{"formula": "ThOsH6", "sg": "R-3m, No. 166", "case": "+3% equibiaxial strain in (10-10)", "xc": "DFT (PBEsol)", "remark": "without LO-TO splitting", "maximum zone-center phonon frequency (no LO-TO splitting) [cm-1]": 2032}
{"formula": "V2MoN3", "sg": "R32", "xc": "DFT (PBEsol)", "remark": "without LO-TO splitting", "maximum zone-center phonon frequency (no LO-TO splitting) [cm-1]": 651}
{"formula": "Cd4SSe3", "sg": "Cm, No. 8", "xc": "Stillinger-Weber (force field)", "remark": "without LO-TO splitting", "maximum zone-center phonon frequency (no LO-TO splitting) [cm-1]": 353}
{"formula": "Ga2NP", "sg": "P-4m2, No. 115", "xc": "hybrid DFT (HSE06)", "remark": "without LO-TO splitting", "maximum zone-center phonon frequency (no LO-TO splitting) [cm-1]": 562}